compound, case, functional, remark, ΔE_mix vs. isostructural 2D SnS2 and 2D NbS2 [meV/atom]
NbSnS4, sheet, DFT (r2SCAN), doubtful: the cell and its end members may not have kept one structure, 64.52